Computed values

Ag2Y (space group Fd-3m) was studied in r²SCAN, where its density of states within about 0.2 eV of the Fermi energy equals 0.767 states/eV per atom.
Within GGA-PBEsol, TaN (space group P-62m) (+1.5% biaxial strain in the (10-10) plane) is found to have a density of states within about 0.2 eV of the Fermi energy of 0.102 states/eV per atom, a strain energy of 10.31 meV/atom and an average in-plane stress (tensile positive) of 9.564 GPa.